{"formula": "a shorted capacitor of wurtzite Al0.67Sc0.33N (0001) between Pt(111) electrodes", "case": "8 cation planes thick, ordered alloy with zigzag chains of the rarer cation, fcc Pt strained to fit the film, single domain, with 1 N added for each outermost cation at its top interface, polarized toward the top interface", "xc": "r2SCAN+rVV10", "remark": "not checked against measurements", "mid-film out-of-plane polarization as a fraction of the bulk value [%]": 99}